Computed values

DD-PBE0 on HSE06 geometries predicts that carbon at an interstitial site next to oxygen at an interstitial site (C_i–O_i) in diamond cubic elemental silicon (Fd-3m) (charge +1, spin 1/2, about Cs symmetry, nucleus: Si with 4 Si at 2.32 to 2.36 Å, 3.38 Å from the atom with the most spin, mean of 2 alike) (remark: sensitive to the k-mesh) has a Voronoi spin population of the atom of 0.038 electrons.